Simulation summary

When BeZn3TeS3 [R3m] is calculated with DFT-HSE06, the ΔEf is -0.8 eV atom⁻¹.
We ran DFT-HSE06 on Ca2AlGeP [P21/m] and found that its ΔEf is -0.8 eV atom⁻¹.
When FeCoNi10 [C2/m] is calculated with MACE-MPA-0 (machine-learned potential), the ΔEf is 0.0 eV atom⁻¹.
We ran DFT-HSE06 on Sc3SnO [P4/mbm] (remark: doubtful: it includes the strain energy of another functional's geometry) and found that its ΔEf is -1.6 eV atom⁻¹.
We ran DFT-PBEsol on BaZn2InSn [P4/nmm] and found that its ΔEf is -0.4 eV atom⁻¹.
When Ba3Ca3AsP5 [R3] is calculated with MACE-MPA-0 (machine-learned potential), the ΔEf is -1.0 eV atom⁻¹.
When Ti5MoSi2 [P-4m2] is calculated with DFT-PBEsol, the ΔEf is -0.5 eV atom⁻¹.
We ran r²SCAN+SOC on Ta4CN3 [P-6m2] and found that its ΔEf is -1.1 eV atom⁻¹.
When Ag5Au3CuSn2 [Cm] is calculated with WC (remark: doubtful: it includes the strain energy of another functional's geometry), the ΔEf is 0.0 eV atom⁻¹.
We ran DFT (LDA) on Sc2SbTe [R-3m] (remark: doubtful: it includes the strain energy of another functional's geometry) and found that its ΔEf is -1.2 eV atom⁻¹.
When BaAl2B2O7 [R32] is calculated with MACE-MPA-0+D3(BJ) (machine-learned potential), the ΔEf is -3.0 eV atom⁻¹.
We ran DFT-r2SCAN on IrCoGe2 [P4/mmm] (remark: doubtful: it includes the strain energy of another functional's geometry) and found that its ΔEf is 0.1 eV atom⁻¹.